DFT results

Q: What does PBEsol give for Y2LuAlS6 [R3]?
A: The hole effective mass (harmonic mean over directions) is 0.512 mₑ, the G_VRH is 29.08 GPa, the E_VRH is 77.61 GPa, the elastic constant C11 is 125.1 GPa and the elastic constant C12 is 73.35 GPa.

Task: estimate the SG4 result for B2 PdAl (biaxial ε∥ = +2.4%, (001) plane) (remark: doubtful: the k-mesh, or the interpolation on it, may be too coarse).
Answer: lowest optical phonon frequency at Γ (imaginary shown as negative) 228.9 cm⁻¹

Task: estimate the TASK result for Zr2FeZn [P4/mmm].
Answer: magnetic moment per atom 0.12 μB/atom

Q: What does optB88-vdW give for MgZn4SSe4 [I-4m2] (ε_[001] = +2%, uniaxial)?
A: The volume is 23.5 Å3/atom.

Task: estimate the PET-OMat-S (machine-learned potential) result for LuAu2In2 [I4/mmm].
Answer: lowest optical phonon frequency at Γ (imaginary shown as negative) 28.18 cm⁻¹

Task: estimate the HSE06+BSE result for K2NiF4-type rubidium tetrafluorozincate [I4/mmm].
Answer: ground-state direct-exciton binding energy 1.863 eV, lowest bright exciton energy 6.662 eV and n at 589 nm including e–h interaction 1.551

Task: estimate the HISS+SOC result for Cu2CdSnS2Se2 [Fmm2].
Answer: calculated minimum direct band gap 1.446 eV and hole effective mass (harmonic mean over directions) 0.354 mₑ

Q: What does r2SCAN+D3(BJ) give for NbWSSe3 [P3m1] (at a pressure of 8 GPa)?
A: The volume is 18.4 Å3/atom.